Calculated properties

Compound	Space group	Case	Method	Computed energy gap [eV]
SiSSe	P3m1, #156	two-dimensional (2D) nanosheet, 4 ML	r²SCAN+rVV10	0.30